| crystal | space group | functional | DOS near EF (about ±0.2 eV) [states/eV per atom] |
|---|---|---|---|
| L12 NiAu3 | Pm-3m | HSE06 | 0.362 |